Computed values

At the PBEsol on HSE06 geometries level, a Mn–Al defect pair (Mn_Ga–Al_Ga) in GaN (charge +1, spin 3/2, about C1 symmetry, nucleus: Ga with 4 N at 1.93 to 2.00 Å, 3.22 Å from the atom with the most spin) (remark: the isotropic part lacks core polarization) shows a Fermi contact term for ⁶⁹Ga of 32.8 MHz and a ⁶⁹Ga anisotropic hyperfine parameter b (A∥ = a + 2b) of 2.09 MHz.